Simulation summary

Task: estimate the HISS result for interstitial hydrogen in sphalerite zinc telluride (spin magnetic moments of 0 and 1 μB in charge states +1 and 0, respectively) (remark: one charge is never the lowest (negative U); from an extrapolated curve; such barriers missed their lab check, and real ones can be far lower).
Answer: electron capture barrier Eb (classical, CCD, initial charge state q = +1) 0.00 eV

Q: What does r²SCAN+rVV10 give for the reaction Zn-O-H* + GaMe3 → Zn-O-GaMe2* + CH4 (next cycle's ligand exchange; following O-H* + ZnMe2 → O-ZnMe* + CH4 and then O-ZnMe* + H2O → O-Zn(OH)* + CH4; the grafted Zn is bonded to one O and one OH of the surface) on α-cristobalite SiO2(101) slab with 4.9 single Si–OH groups per square nanometer of surface (cell area 1.63 nm²)?
A: The saddle-point distance R(H···C) of the bond formed in the reaction is 1.44 Å, the saddle-point distance R(Ga···O) of the bond formed in the reaction is 2.03 Å, the saddle-point distance R(O···H) of the bond broken in the reaction is 1.22 Å, the saddle-point distance R(Ga···C) of the bond broken in the reaction is 2.21 Å and the lower bound on the imaginary barrier frequency ω‡ is 1217 cm⁻¹.

Q: What does r²SCAN+rVV10 give for a surface Zn atom (bonded to H and 2 O; 0.3 Å above the adsorbate-free surface's top heavy atom) beside reacted Si2H6 (split into H4Si2 (on O and Zn) and 2 × H (on Zn)) on bare w-ZnO(10-10) (adsorption density 0.75 nm⁻²) (remark: other products may be lower)?
A: The d(Zn–H) is 1.53 Å, the minimum Zn–O bond length is 1.98 Å and the d_max(Zn–O) is 1.99 Å.

Task: estimate the rev-vdW-DF2 result for the Bi cluster of 3 atoms on the hydroxylated α-Al2O3(0001) surface, with 15.3 bridging OH per nm² (most stable configuration found, no reaction with the surface) (remark: the same calculation in r2SCAN+rVV10 missed its lab check; the flat form isn't level).
Answer: energy released per atom when isolated adatoms aggregate into the cluster (positive if exothermic) 1.51 eV, E_(N−1) + E1 − EN (adsorbed clusters and isolated adatom) 2.07 eV and cohesive energy per atom of the adsorbed cluster, including its bonding to the surface, vs. free atoms (positive = bound) 2.04 eV